Calculated properties

According to RPBE//r2SCAN+rVV10, the etch step F(g) → F (on its neighbour Ge), with none of the surface's bonds parted (the first reaction of F• near the Ge-Ge back bond of (*Ge)2GeBr2; once the site has reacted with 1 Br2) on dimer-reconstructed Ge(100)-(2×1) surface with each dimer atom capped by one Br (1.28 nm² cell) (remark: r2SCAN+rVV10 missed its lab check on barriers; a barrierless path may exist; another bond may react more easily; includes the strain of a crowded layer; its electronic state is in doubt; one ligand starts as a bridge to another atom; semilocal DFT tends to lower or remove radicals' barriers; the etchant has already bound at the start; the saddle covers only part of the step; the saddle may be that of another motion) has an E_b,rev of 0.12 eV. According to HSE06-D3(BJ)//r2SCAN+rVV10 with a ωB97M-V cluster correction, the reaction Al-O-H* + SiMe3(NMe2) → Al-O-SiMe3* + HNMe2 (next cycle's ligand exchange; following O-H* + AlMe3 → O-AlMe2* + CH4 and then O-AlMe2* + H2O → O-AlMe(OH)* + CH4 and then O-AlMe(OH)* + H2O → O-Al(OH)2* + CH4; the grafted Al is bonded to one O and one OH of the surface) on OH-terminated α-cristobalite SiO₂(101) with 4.9 OH nm⁻² as single silanols (1.63 nm² cell) (remark: r2SCAN+rVV10 missed its lab check on barriers; a higher saddle may lie on the way; the barrier may be largely the molecule's release from another site; the saddle covers only a later part of the step; the saddle covers only part of the step; the starting surface has a lower form) has a reverse activation energy relative to the adsorbed products of 1.06 eV.